First-principles data

## diamond cubic Si (space group Fd-3m)
PBEsol results
a: 5.432 Å
crystallographic density D_x: 2.328 g/cm^3
nearest-neighbor distance averaged over all atoms: 2.352 Å
smallest separation between two non-hydrogen atoms: 2.352 Å
experiment: a = 5.431 Å (crystalline), density = 2.34 g/cm³ (diamond, theoretical (fully dense))

## tetragonal CoSi₂ (space group #139), neutral native cobalt interstitial (Coᵢ), under -1.2% of biaxial strain in the (001) plane, 24-atom cell, Si-rich
SCAN results
remark: doubtful: it includes the strain energy of another functional's geometry
E_form: 0.61 eV

## tetragonal Fe₂CoNi (space group #123), (110) slab, 8.1 Å film
PBE results
N(E) within ~0.2 eV of E_F: 0.798 states/eV per atom
spin polarization ratio near the Fermi energy: -61.71 %
maximum spin magnetic moment on a single atom: 2.895 μ_B

## hexagonal ordered W₀.₅Mo₀.₅Se₂ (space group #187), tantalum atom occupying a tungsten lattice site (Ta_W), 1 in 4
PBE+D3(BJ) results
remark: doubtful
substitution energy: -0.65 eV

## orthorhombic Be₂Mg₃O₅ (space group #44)
PBEsol results
atomic volume: 9.5 Å3/atom

## rhombohedral NaLiNb₂O₆ (space group #146), neutral antisite sodium on the niobium sublattice (Na_Nb) (site 2 of 2), 40-atom cell
LDA results
avg. 1NN radial relaxation around the defect (+ outward, − inward): 0.218 Å
largest displacement of a host atom: 0.416 Å

## rhombohedral V₂O₃, (0001) slab, 7.2 Å film
PBE results
workfunction: 3.27 eV
experiment: V2O3 (R-3c): work function = 4.9 eV (average for clean surface)

## rhombohedral InAlO₃ (space group #160), neutral native indium interstitial (Inᵢ), 35-atom cell, from the pure elements
r2SCAN results
remark: doubtful: it includes the strain energy of another functional's geometry
E_form: 5.07 eV

## CsKO (space group F-43m)
PBE+D3(BJ) results
remark: doubtful: it includes the strain energy of another functional's geometry
enthalpy of formation: -1.02 eV atom⁻¹

## orthorhombic ordered Zr₀.₂₅Ti₀.₇₅Si₂ (space group #38), neutral silicon-site vacancy (V_Si) (next to 4 Si, 3 Ti and 1 Zr), 36-atom cell
r2SCAN results
N(E) within ~0.4 eV of E_F: 0.281 states/eV per atom

## orthorhombic TaVO₅ (space group #31), (100) slab, 7.5 Å film
r2SCAN results
ionization potential (IP): 7.16 eV

## rock-salt TiN, bismuth atom occupying a titanium lattice site (Bi_Ti), 1 in 16
LDA results
N(E) within ~0.4 eV of E_F: 0.374 states/eV per atom

## SnSiGe8C2 (space group Cm)
PBEsol results
atomic volume: 19.4 Å3/atom

## orthorhombic SnSi₅ (space group #44), (010) slab, 17.8 Å film, hydrogen-capped
PBEsol results
surface formation energy with respect to the bulk and H₂ molecules: 0.187 J/m^2

## rhombohedral TaNb₂N₃ (space group #155)
MACE-MPA-0 (machine-learned potential) results
enthalpy of formation: -1.09 eV atom⁻¹

## tetragonal Co₂NiSi₆ (space group #139), (100) slab, 7.5 Å film
PBEsol results
γ_surf: 1.88 J/m^2

## SnSi2CGe2 (space group Imm2)
MACE-MPA-0 (machine-learned potential) results
remark: doubtful: it relaxed to a cell whose proportions differ from the given one's by over 8%
VRH shear modulus G: 24.61 GPa
Hill-averaged Young's modulus: 66.86 GPa

## KNbO3 (space group Amm2), neutral Nb vacancy, under -1% of biaxial strain in the (100) plane, 30-atom cell
PBEsol results
total magnetic moment per cell: 1 μ_B
maximum spin magnetic moment on a single atom: 0.299 μ_B

## hexagonal Ru₃Cu (space group #187)
SCAN results
N(E) within ~0.4 eV of E_F: 0.732 states/eV per atom

## orthorhombic TlInPb₂I₆ (space group #38)
r2SCAN results
average high-frequency dielectric constant: 6.128
polarization-averaged long-wavelength refractive index: 2.476

## GaP, (10-10)-oriented film, about 10 Å thick, with N for the outermost P
AM05 results
calculated E_gap: 0.87 eV

## monoclinic CdSnO₃ (space group #12), (001) slab, 7.0 Å film
PBE results
remark: doubtful: it includes the strain energy of another functional's geometry
γ_surf: 0.81 J/m^2

## hcp Cu, (0001) slab, 10.3 Å film
revPBE results
workfunction: 4.61 eV
experiment: Cu (Fm-3m): work function = 4.7 eV (approximate value, photoelectric)

## cubic MoAl₁₂ (space group #204), (001) slab, 7.5 Å film
PBEsol results
workfunction: 4.12 eV